Simulation summary

Task: estimate the DD-PBE0 on HSE06 geometries result for tungsten on the titanium site in rutile (titanium dioxide) (charge +1, spin 1/2, about D2h symmetry, nucleus: Ti with 6 O at 1.93 to 1.99 Å, 2.98 Å from the atom with the most spin, mean of 2 alike) (remark: hardly checked against measurements for such a metal).
Answer: isotropic HFCC of titanium-47 -6.96 MHz and dipolar hyperfine constant T for ⁴⁷Ti (A∥ = a_iso + 2T) -0.63 MHz